Task: estimate the MACE-MPA-0 (machine-learned potential) result for cubic AlAs.
Answer: Hill-averaged shear modulus G_H 35.30 GPa, modulus of elasticity (Hill average) 93.10 GPa, relative energy vs. the Pa-3 polymorph -147.2 meV/atom, Poisson's ratio (Hill) 0.319, H_V (empirical estimate) 5.330 GPa and longitudinal wave velocity of the polycrystalline aggregate 6.054 km s⁻¹
In experiments on AlAs (F-43m), the shear modulus is 42.4 GPa, the Young's modulus is 116 GPa, the Poisson's ratio is 0.3 (zincblende), the microindentation hardness is 500 kgf/mm² (sphalerite, 50 g load) and the longitudinal speed of sound is 5.7 km/s (approximate, derived from GaAs/AlAs superlattice line frequencies with elastic model, along growth axis, Raman folded acoustic phonons).